Within LAK, N$_2$TaW in #187 is found to have a density of states within about 0.4 eV of the Fermi energy of 0.396 states/eV per atom. Within LDA, C$_2$Hf$_2$N$_3$Ti$_3$ in #160 is found to have a density of states within about 0.4 eV of the Fermi energy of 0.303 states/eV per atom. Within optB88-vdW, HfMo$_2$S$_5$Se$_3$W in #6 is found to have a density of states within about 0.4 eV of the Fermi energy of 0.275 states/eV per atom and an E$_{mix}$ (ref. WMo$_3$S$_5$Se$_3$ and WHf$_3$S$_5$Se$_3$, both Pm) of 29.48 meV atom⁻¹. AlGa$_2$N$_2$P in #156 was studied in PBE, where its density of states within about 0.4 eV of the Fermi energy equals 0.066 states/eV per atom. Within revPBE, NiAs-type ZrTe in P63/mmc is found to have a density of states within about 0.4 eV of the Fermi energy of 0.420 states/eV per atom. Within r2SCAN+D3(BJ)-ATM, a neutral titanium vacancy (site 1 of 2) in HfN$_6$Ti$_4$Zr in #2 (24-atom simulation cell) is found to have a density of states within about 0.4 eV of the Fermi energy of 0.335 states/eV per atom. Within PBEsol, Au substituting for Ru (site 3 of 5) in Ta6NbRu5Cu2 in Pm (1 in 10) is found to have a density of states within about 0.4 eV of the Fermi energy of 0.675 states/eV per atom. An indium substitutional on silicon (site 1 of 2) in C$_4$NbSi$_2$Ta in #156 (site fraction 1/8) was studied in PW91, where its density of states within about 0.4 eV of the Fermi energy equals 0.349 states/eV per atom. A neutral tellurium-on-selenium antisite defect (site 3 of 3) in MoSe$_3$TaTe in #156 (24-atom simulation cell) was studied in r2SCAN (remark: doubtful), where its density of states within about 0.4 eV of the Fermi energy equals 0.380 states/eV per atom. Nb substituting for Hf in HfTi2N3 in I4/mmm (1 in 5) was studied in PBEsol, where its density of states within about 0.4 eV of the Fermi energy equals 0.392 states/eV per atom. A carbon substitutional on phosphorus (site 4 of 5) in Mo$_3$P$_5$TaW in #156 (site fraction 1/20) was studied in LDA, where its density of states within about 0.4 eV of the Fermi energy equals 0.389 states/eV per atom. In substituting for Hf in SnHfGe2 in R3m (1 in 7) was studied in revPBE, where its density of states within about 0.4 eV of the Fermi energy equals 0.325 states/eV per atom. PtZn$_2$ in #225 was studied in r2SCAN, where its density of states within about 0.4 eV of the Fermi energy equals 0.299 states/eV per atom. Within PBE, Nb$_5$TaW$_6$ in #8 is found to have a density of states within about 0.4 eV of the Fermi energy of 0.682 states/eV per atom and an E$_{mix}$ (ref. NbW and TaW, both Amm2) of -0.139 meV atom⁻¹. Ti in Cmmm (under +3% of biaxial strain in the (10-10) plane) was studied in PBEsol, where its density of states within about 0.4 eV of the Fermi energy equals 1.184 states/eV per atom. A neutral N vacancy (next to 4 Nb and 2 Ta) in TaNb3N4 in P-6m2 (24-atom cell) was studied in PBEsol, where its density of states within about 0.4 eV of the Fermi energy equals 0.261 states/eV per atom. Within PBEsol, ReSiTi in #157 is found to have a density of states within about 0.4 eV of the Fermi energy of 0.274 states/eV per atom. Within rev-vdW-DF2, MoNbSSe$_3$ in #156 is found to have a density of states within about 0.4 eV of the Fermi energy of 0.394 states/eV per atom. A fluorine substitutional on nitrogen (next to 3 Hf and 3 Zr) in HfN$_3$Zr$_2$ in #164 (site fraction 1/12) was studied in PBE, where its density of states within about 0.4 eV of the Fermi energy equals 0.332 states/eV per atom. Within PBE+D3(BJ), an oxygen substitutional on nitrogen in MgNSe$_3$ in #148 (doped with 12.5% oxygen) is found to have a density of states within about 0.4 eV of the Fermi energy of 0.187 states/eV per atom. Within PBE, a neutral ruthenium vacancy in AlNbRu$_2$ in #123 (32-atom simulation cell) is found to have a density of states within about 0.4 eV of the Fermi energy of 0.374 states/eV per atom. Within r2SCAN, an indium substitutional on tin (site 3 of 3) in AuCu$_5$Sn$_6$ in #164 (doped with 16.7% indium) is found to have a density of states within about 0.4 eV of the Fermi energy of 0.335 states/eV per atom. nickeline (nickel arsenide) in #194 was studied in PBEsol, where its density of states within about 0.4 eV of the Fermi energy equals 0.573 states/eV per atom. A germanium substitutional on silicon (next to 1 Mo, 6 Si, 4 Ti and 1 W) in MoSi$_4$Ti$_2$W in #25 (ε$_{biaxial}$ = +1.5%, strain plane (001) in the ordered-cell basis, Ge doping level 6.25%) was studied in PBE, where its density of states within about 0.4 eV of the Fermi energy equals 0.447 states/eV per atom.